Calculated properties

HSE06 run on S impurity on the N site at the Pt(311)/GaN(10-10) interface, 2.02×10¹⁴/cm² (remark: a lone dopant may differ; an idealized interface; the same calculation in r2SCAN failed its lab check on Si and Ge) finished: n-type Schottky barrier height = 1.35 eV, Schottky barrier height for holes = 1.84 eV
r²SCAN+rVV10 with HSE06 band edges run on orthorhombic PtGe₂(110)/orthorhombic NiFe₂O₄(100) [spinel (110)] Schottky contact (remark: this method failed a lab check: a barrier's change between two metals on one substrate) finished: barrier height Φ_Bn = 0.79 eV, barrier height Φ_Bp = 1.72 eV
r²SCAN+rVV10 run on cubic CoSi₂(110) on an orthorhombic SnWO₄(010) substrate (remark: this method failed a lab check: work of separation) finished: separation work = 0.63 J/m^2
r²SCAN+rVV10 with HSE06 band edges run on P41212 SiO2(001) on Fd-3m C(100) finished: valence-band offset (SiO₂ minus C) = -2.91 eV, conduction-band offset (SiO₂ minus C) = -0.66 eV
r²SCAN+rVV10 run on Fm-3m SrF2(111) on monolayer MoTe2 (remark: this method missed its lab check) finished: static ε_zz of the film (z along the normal) = 6.40
r²SCAN+rVV10 with HSE06 band edges run on orthorhombic YCuS₂(001)/trigonal Te(10-10) stack finished: valence-band offset (YCuS₂ minus Te) = -1.08 eV, conduction-band offset (YCuS₂ minus Te) = 1.16 eV
r²SCAN+rVV10 run on cubic CaF₂(111) on a cubic Au(111) substrate (remark: an idealized interface; this method failed its lab check) finished: relaxed-ion A/C of the interface = 2.0 m²/F, interface contribution to EOT (relaxed ions) = 0.7 Å
r²SCAN+rVV10 run on cubic ZrB₁₂(110) on a cubic Lu₂Ti₂O₇(110) substrate (remark: this method failed a lab check: work of separation) finished: separation work = 1.45 J/m^2
r²SCAN+rVV10 run on hexagonal CdSe(11-20) on a tetragonal NbO₂(101) substrate finished: separation work = 0.63 J/m^2, minimum distance across the interface d_min = 2.26 Å, interfacial dipole = 0.38 eV
r2SCAN run on AlN(000-1) with an YRh overlayer finished: areal energy density of the interface = 1.62 J/m^2
r²SCAN+rVV10 run on Fd-3m Gd2Ti2O7(110) on P-4m2 InGaP2(100) [zincblende (110)] finished: separation work = 0.46 J/m^2, minimum distance across the interface d_min = 1.68 Å, interfacial dipole = -1.32 eV
r²SCAN with HSE06 band edges run on InGaP₂(001) with a NbPd₃ overlayer (remark: this method failed its lab check) finished: barrier height Φ_Bn = 0.77 eV, barrier height Φ_Bp = 0.96 eV